[r²SCAN] amorphous InZnO_x (In/Zn = 1/1), In atom (neighbours O at 2.10, 2.21, 2.28, 2.37 and 2.45 Å; H at 1.84 Å; nearest metal In at 3.12 Å; 1.84 Å from the defect) at interstitial H (charge -1; as H on metal; nearest metals In at 1.8 Å, Zn at 1.9 Å, In at 2.5 Å, In at 2.8 Å and Zn at 2.8 Å) (remark: such values missed their lab check, which had only other elements; a learned potential made the glass; usually not the lowest form at this charge; the sign means little, as η is near 1): quadrupole coupling constant C_Q of ¹¹⁵In = -324 MHz, EFG asymmetry parameter η = 0.97
[transition-state theory on r²SCAN+rVV10] clean Mo(110) surface, reaction [C2H3O]* + Ru(EtCp)2 → EtCp* + [C2H3O]Ru(EtCp)* (Ru(EtCp)2 = bis(ethylcyclopentadienyl)ruthenium) at a full inhibitor layer of acetic acid (bound by AcOH → C2H3O* + O* + ½ H2; 3.9 per nm²), 1.54 nm² supercell, gas pressure 10 Pa (remark: not checked against measurements; a product has no bond to the surface, and might desorb; an unconfirmed saddle; its electronic state is in doubt; the product can fall back, so it assumes a further step that takes 1 s; with estimated vibrations): log10 of the net rate per site in s⁻¹ at 150 °C, ignoring competing reactions = -27.6, log10 of the net rate per site in s⁻¹ at 250 °C, ignoring competing reactions = -25.1, log10 of the net rate per site in s⁻¹ at 350 °C, ignoring competing reactions = -23.3
[DD-PBE0] O-site N in amorphous In-Zn mixed oxide ([In]:[Zn] = 2:1), In–O bond distances of 2.04, 2.05 and 2.11 Å at this oxygen site before the defect is introduced (remark: a learned potential made the glass; not checked against measurements, and a related check on crystals missed; a single hole may be bound too weakly; one site in one model): charge-state transition level (0/-1) under the CBM = 0.74 eV, charge-state transition level (0/-1) referenced to the VBM = 1.79 eV
[HSE06 on r²SCAN geometries] cubic AlAs (F-43m), γ-line for a rigid shift of 1/2[110] on the (001) plane, interlayer distance across the slip plane: 1.42 Å (remark: not checked against measurements): unstable SFE with out-of-plane relaxation only = 2387 mJ/m²
[r²SCAN] WSi2 (I4/mmm), C11b structure, under a constant hydrostatic pressure of 8 GPa, in tension along [100], other stresses relaxed, stress and strain counted from the hydrostatic state (remark: not checked against measurements; in r2SCAN an instability sets in before the peak): ideal strength in tension (first peak of the true stress vs. strain curve) = 44.1 GPa, engineering tensile strain at peak stress = 15 %
[B3LYP-D4/C-PCM] TS2 structure for aqueous-phase Ga–O scission of Ga(OH)2(H2O)-OGa(OH)2(H2O) (a molecular model of Ga2O3) by the H2PO4⁻ anion, 3 further explicit waters, etchant at 1 mol/L, a path on which the metal first binds the new group; at this point: Ga-O breaks: length of the Ga–O bond to the leaving group = 3.061 angstrom, magnitude of the imaginary frequency ν‡ = 78 cm⁻¹
[rev-vdW-DF2//r²SCAN+rVV10] GaN(10-10) surface carrying 12.2 adsorbed fluorine atoms per nm², with no adsorbates beforehand, lateral cell area of 0.99 nm² (remark: a rebuilt layer, which a real surface needn't reach): vacuum level shift relative to the unmodified surface, referenced to the electrostatic potential deep in the slab = 1.71 eV
[HSE06 (partly with r²SCAN force constants) + T-matrix and Boltzmann transport] zinc-blende BP, point defect Mg_B, charge state -1, free-carrier scattering neglected (remark: the same calculation in r2SCAN missed its lab check on dopants that give free carriers): phonon thermal conductivity at 300 K and a defect density of 1 × 10¹⁷ cm⁻³ = 531 W m⁻¹ K⁻¹, lattice thermal conductivity at 300 K for a defect concentration of 1 × 10¹⁸ cm⁻³ = 500 W m⁻¹ K⁻¹, κ_L at 300 K with 1 × 10¹⁹ defects/cm³ = 371 W m⁻¹ K⁻¹, κ_ph (T = 300 K, N_def = 1 × 10²⁰ cm⁻³) = 178 W m⁻¹ K⁻¹, 300 K lattice thermal conductivity at a defect density of 1E21 cm-3 = 63.9 W m⁻¹ K⁻¹
[PBEsol (partly with r²SCAN force constants) + T-matrix and Boltzmann transport] GaSb, point defect H_Sb, q = -2, H displaced from the lattice site on relaxation, similar to a vacancy–interstitial complex, without phonon–carrier scattering (remark: the same calculation in r2SCAN missed its lab check on dopants that give free carriers; the defect's scattering is probably a little low; from a small supercell, whose images affect the defect strongly; the host's gap nearly or wholly closes in this functional; rough, as an atom is too loosely held to be harmonic): concentration of defects at which the phonon thermal conductivity at 300 K falls by 10% = 9.2e+17 cm⁻³, concentration of defects at which the phonon thermal conductivity at 300 K falls by 50% = 1.5e+19 cm⁻³
[HSE] anatase TiO2, point defect V_Ti, charge -3, spin 1/2, about C2v symmetry, nucleus: O with 3 Ti at 1.94 to 1.99 Å, 2.66 Å from the atom with the most spin, mean of 4 alike (remark: this charge is never the stable one): ¹⁷O A-tensor eigenvalue of smallest magnitude = -3.35 MHz, ¹⁷O A-tensor eigenvalue of intermediate magnitude = -3.60 MHz, largest-magnitude principal value of the ¹⁷O hyperfine tensor = -25.2 MHz, core-polarisation term of the isotropic ¹⁷O HFCC = 6.04 MHz
[HSE06 on r²SCAN geometries] amorphous form of InGaZnO4, Zn atom (bonded to 4 O; 3.71 Å from the defect) at interstitial H (charge -1; as a hydroxyl; nearest metals Zn at 2.1 Å, Ga at 2.4 Å, In at 2.5 Å, Zn at 2.6 Å and Zn at 2.7 Å) (remark: such values missed their lab check; a learned potential made the glass; metals trap two of the electrons, and in HSE06 such forms are almost never as stable as charge +1; includes a lasting rearrangement of the glass): ⁶⁷Zn quadrupolar coupling constant C_Q = 33.1 MHz
[r²SCAN+rVV10] polar Pca2₁ ZrO2 with cation-site fractions of 6.25% La and 6.25% Nb, zero external stress, single Zr28La2Nb2O64 SQS cell, concerted ferroelectric switching by O migration across the cation layers via Pbcm (remark: this method missed its lab check; real films switch at far lower fields): ideal coercive field from the steepest point of the switching energy profile, forward = 13.1 MV/cm, intrinsic E_c from the steepest slope of the path (backward) = 12.6 MV/cm